According to ωB97M-V/SMD//B3LYP-D4 with no outer waters, the aqueous conversion of [CeF(H2O)7]³⁺ (square antiprismatic, singlet) to [CeF(H2O)6]³⁺ (pentagonal bipyramidal, singlet) (water in the balanced reaction taken as liquid) (remark: not checked against measurements) has a ΔG⦵ at 25 °C of 14.9 kJ mol⁻¹.